formula  method  remark  frequency per pathway of exchange descent at the step edge at 25 °C [s⁻¹]  frequency per pathway of exchange descent at the step edge at 100 °C [s⁻¹]  frequency per pathway of exchange descent at the step edge at 250 °C [s⁻¹]  frequency per pathway of exchange descent at the step edge at 400 °C [s⁻¹]
Pt monomer at a close-packed step on Cu(100)  transition-state theory on RPBE with r²SCAN+rVV10's prefactor  the same calculation in r2SCAN+rVV10 missed its lab check on barriers; the prefactor is assumed, and may be tenfold off  940  74000  1.1e+07  1.7e+08